1. RuMo₇N₈ (P3̄m1, No. 164), -1% (0001) biaxial strain: PBEsol εzz (z normal to the (0001) plane) 0.580 %
2. lithium aluminum disulfide (P3m1, No. 156), +3% (0001) biaxial strain: PBEsol εzz (z normal to the (0001) plane) -2.415 %
3. MoWS₂Se₂ (P6̄m2, No. 187), +3% (0001) biaxial strain: PBE+D3(BJ) εzz (z normal to the (0001) plane) -1.032 %
4. 3R-molybdenum diselenide (R3m, No. 160), -2% (0001) biaxial strain: PBE+D3(BJ) εzz (z normal to the (0001) plane) 1.251 %
5. Mg₂AsCl (R3m, No. 160), -3% (0001) biaxial strain: PBEsol εzz (z normal to the (0001) plane) 4.264 %
6. AlGaN₂ (P3m1, No. 156), -2.4% (0001) biaxial strain: PBE εzz (z normal to the (0001) plane) 1.121 %
7. CeLaO₃ (P3m1, No. 156), +1.6% (0001) biaxial strain: PBEsol εzz (z normal to the (0001) plane) -2.052 %
8. MoWN₂ (P3̄m1, No. 164), -1% (0001) biaxial strain: PBEsol εzz (z normal to the (0001) plane) 0.642 %
9. Cd₅S₃Se₂ (R3m, No. 160), -1% (0001) biaxial strain: r2SCAN εzz (z normal to the (0001) plane) 0.896 %
10. Fe₂Mn (P3̄m1, No. 164), +0.75% (0001) biaxial strain: PBE εzz (z normal to the (0001) plane) -0.439 %
11. Ge₂Ga₂Te₅ (P3̄m1, No. 164), +1.2% (0001) biaxial strain: r2SCAN+rVV10 εzz (z normal to the (0001) plane) -0.992 %
12. CdHgZn2Te4 (R3m), +0.75% biaxial strain in the (0001) plane: PBEsol εzz (z normal to the (0001) plane) -0.542 %
13. MoNbN₂ (P6̄m2, No. 187), -2% (0001) biaxial strain: PBEsol εzz (z normal to the (0001) plane) 1.463 %
14. GaIn₃Se₃S (P3m1, No. 156), -1.5% (0001) biaxial strain: PBE+D3(BJ) εzz (z normal to the (0001) plane) 1.082 %
15. Gd2Co7-type Ni₇La₂, +1% (0001) biaxial strain: PBEsol εzz (z normal to the (0001) plane) -0.855 %
16. lithium iron(III) oxide (P6₃mc, No. 186), +1.5% (0001) biaxial strain: PBE (remark: not the ground state) εzz (z normal to the (0001) plane) -0.387 %
17. ZrSi₂N₄ (R3m, No. 160), +3.6% (0001) biaxial strain: PBEsol (remark: doubtful) εzz (z normal to the (0001) plane) -6.152 %
18. VTaN₂ (P3m1, No. 156), -2% (0001) biaxial strain: PBE εzz (z normal to the (0001) plane) 1.563 %
19. PtRh (R3̄m, No. 166), +1.6% (0001) biaxial strain: PBEsol εzz (z normal to the (0001) plane) -1.253 %
20. Ag₃AsO₃ (R3c, No. 161), -1% (0001) biaxial strain: PBEsol εzz (z normal to the (0001) plane) 1.107 %
21. Ga₃InN₃Sb (P3m1, No. 156), -2.4% (0001) biaxial strain: rVV10 εzz (z normal to the (0001) plane) 0.619 %
22. In₂Ni₃PBr (R3m, No. 160), -2% (0001) biaxial strain: PBEsol εzz (z normal to the (0001) plane) 1.542 %
23. ZrHfCN (R3m, No. 160), -2.25% (0001) biaxial strain: PBEsol εzz (z normal to the (0001) plane) 1.435 %
24. GeSi₃ (R3m, No. 160), +2.4% (0001) biaxial strain: PBEsol εzz (z normal to the (0001) plane) -0.996 %